Simulation summary

According to PBE0, GeSi2 [P-3m1] (+3.6% biaxial strain in the (0001) plane, other dimensions held) has a calculated Eg^dir of 1.901 eV.
At the WC level, RuIr [Pm-3m, No. 221] (fixed RuTa cell) shows a calculated E_gap of 0.0 eV.